Computed values

crystal	case	method	remark	result
SiH3(NMe2) adsorbed on α-quartz SiO2(0001) with 9.7 geminal silanols per nm²	coverage 0.70 per nm², intact	RPA+rSE@PBEsol//r2SCAN+rVV10	not checked against measurements	energy of adsorption, negative when adsorption is favorable -0.53 eV
SiMe3(NMe2) adsorbed on hydroxylated wurtzite ZnO(10-10), with 3.0 terminal OH, 3.0 bridging OH and 3.0 H2O per nm²	coverage 0.75 per nm², intact	RPBE-D3//r2SCAN+rVV10	not checked against measurements	energy of adsorption, negative when adsorption is favorable -0.74 eV
NiCp2 adsorbed on Ni/Si-terminated NiSi(111) precovered with 2.6 H per nm²	1.54 nm² cell	rev-vdW-DF2	this method missed its lab check on clean surfaces	E_ad (negative = bound) -1.55 eV; change in adsorption energy relative to the clean surface (positive = weaker binding) 0.36 eV
BCl3 adsorbed on chlorinated m-HfO2(-111) (2.3 nm⁻² terminal Cl, 6.9 nm⁻² bridging Cl)	0.76 intact molecules per nm²	ωB97M-V//r2SCAN+rVV10	not checked against measurements	energy of adsorption, negative when adsorption is favorable -0.41 eV
O2 on Ru(0001) with 5.9 preadsorbed O atoms per nm²	periodic surface cell of 1.02 square nanometres	rev-vdW-DF2	this method missed its lab check on clean surfaces	E_ad (negative = bound) -1.96 eV
CO2 on Ir(111) with 5.8 preadsorbed O atoms per nm²	periodic surface cell of 1.03 square nanometres	rev-vdW-DF2	this method missed its lab check on clean surfaces	E_ad (negative = bound) -0.24 eV; change in adsorption energy relative to the clean surface (positive = weaker binding) -0.07 eV
HBr on the Si(100)-(2×1):Cl surface, one Cl on every dimer atom	0.85 intact molecules per nm²	RPBE-D3//r2SCAN+rVV10	not checked against measurements	energy of adsorption, negative when adsorption is favorable -0.15 eV
iPrOH adsorbed on amorphous Al2O3 with 7.2 OH per nm²	0.90 intact molecules per nm²	ωB97M-V//r2SCAN+rVV10	not checked against measurements; one small patch, and a learned potential made the glass; the surface is metastable, as it has a lower form	energy of adsorption, negative when adsorption is favorable -1.27 eV
HF on rutile-phase SnO2(110) bearing 4.7 singly coordinated OH and 4.7 bridging OH per nm²	0.78 intact molecules per nm²	RPBE-D3//r2SCAN+rVV10	not checked against measurements; partly dissociated, with a bond stretched by over 18%; depends on the slab's thickness	energy of adsorption, negative when adsorption is favorable -0.50 eV
HCHO adsorbed on the Al/Ni-terminated NiAl(110) surface	-	rev-vdW-DF2	this method missed its lab check	E_ad (negative = bound) -1.22 eV; formation energy referenced to gas-phase CH4, H2O and H2 1.12 eV
SiF3I adsorbed on Mo/Si-terminated tetragonal MoSi2(110)	-	r2SCAN+rVV10//rev-vdW-DF2	the same calculation in rev-vdW-DF2 missed its lab check	E_ad (negative = bound) -0.83 eV; formation energy (gas-phase reference states: HF, SiH4, HI, H2) -5.56 eV
CH3NH2 adsorbed on Ni-terminated δ-Ni2Si(100) (axes b < a < c)	-	r2SCAN+rVV10//rev-vdW-DF2	the same calculation in rev-vdW-DF2 missed its lab check	E_ad (negative = bound) -1.59 eV; formation energy referenced to gas-phase CH4, NH3 and H2 -0.44 eV
adsorbed CH2CCHCCH on Mo(321)	-	r2SCAN+rVV10//rev-vdW-DF2	the same calculation in rev-vdW-DF2 missed its lab check	E_ad (negative = bound) -6.42 eV; formation energy relative to CH4(g) and H2(g) 3.92 eV
W(NtBu)2(NMe2)2 adsorbed on amorphous Si3N4 with 4.3 NH2 and 4.3 NH per nm²	0.43 intact molecules per nm²	r2SCAN+rVV10	not checked against measurements; partly dissociated, with a bond stretched by over 18%; one small patch, and a learned potential made the glass; the surface is metastable, as it has a lower form; a bond of the surface opens	energy of adsorption, negative when adsorption is favorable -1.43 eV
RuCp2 adsorbed on bare InP(110)	0.68 intact molecules per nm²	r2SCAN+rVV10	this method missed its lab check	energy of adsorption, negative when adsorption is favorable -0.78 eV
AlCl2F adsorbed on the Al/Ir-terminated IrAl(110) surface	-	rev-vdW-DF2	this method missed its lab check	E_ad (negative = bound) -2.21 eV; formation energy relative to Al(s), HCl(g), HF(g) and H2(g) -5.46 eV
AlMe2Cl adsorbed on bare Si0.5Ge0.5(100), with buckled dimers (p(2×2))	0.82 intact molecules per nm²	rev-vdW-DF2//r2SCAN+rVV10	the same calculation in r2SCAN+rVV10 missed its lab check; one random arrangement of the alloy; counts from the monomer, though the vapour can be largely dimers; at best metastable, as a reacted form is lower in r2SCAN+rVV10	energy of adsorption, negative when adsorption is favorable -1.58 eV
atomic Cl adsorbed on Si-terminated C54-TiSi2(111) precovered with 8.8 Br per nm²	periodic surface cell of 1.36 square nanometres	RPBE//rev-vdW-DF2	the same calculation in rev-vdW-DF2 missed its lab check on clean surfaces; the surface itself rearranges; an adsorbed state may be short-lived; the layer has a lower arrangement that the search missed; the search may have missed a lower arrangement of the layer; may include a further rebuilding of the surface; the layer is metastable	E_ad (negative = bound) -2.25 eV; change in adsorption energy relative to the clean surface (positive = weaker binding) 0.61 eV
HfCp2Me2 adsorbed on 4H-SiC(0001), with one OH on each top Si atom	1.02 intact molecules per nm²	r2SCAN+rVV10	not checked against measurements; an idealized termination	energy of adsorption, negative when adsorption is favorable -0.65 eV
AlClF2 adsorbed on the Al/Rh-terminated RhAl(110) surface	-	rev-vdW-DF2	this method missed its lab check; some starts fell apart, so it may be short-lived	E_ad (negative = bound) -2.02 eV; formation energy relative to Al(s), HCl(g), HF(g) and H2(g) -5.51 eV
iPr-dad adsorbed on Co/Si-terminated CoSi(100) precovered with 15.4 Si per nm²	1.56 nm² cell, iPr-dad: 1,4-diisopropyl-1,4-diazabutadiene	rev-vdW-DF2	this method missed its lab check on clean surfaces; the surface itself rearranges; an adsorbed state may be short-lived; the layer is metastable	E_ad (negative = bound) -2.70 eV; change in adsorption energy relative to the clean surface (positive = weaker binding) 0.09 eV
adsorbed Al(C2H5)2F on Al-terminated RuAl(100)	-	r2SCAN+rVV10//rev-vdW-DF2	the same calculation in rev-vdW-DF2 missed its lab check	E_ad (negative = bound) -2.36 eV; formation energy relative to Al(s), CH4(g), HF(g) and H2(g) -0.54 eV
Ti(NMe2)4 adsorbed on hydroxylated hexagonal La2O3(0001), with 10.0 OH per nm²	0.83 intact molecules per nm²	r2SCAN+rVV10	not checked against measurements; one of several forms of this termination; the surface is metastable, as it has a lower form	energy of adsorption, negative when adsorption is favorable -1.26 eV
SiHCl3/HfSi(210) adsorption system (Si-terminated surface, crystal axes chosen so that b < c < a)	-	RPBE//rev-vdW-DF2	the same calculation in rev-vdW-DF2 missed its lab check; some starts fell apart, so it may be short-lived	E_ad (negative = bound) -0.52 eV; formation energy referenced to gas-phase HCl, SiH4 and H2 -2.66 eV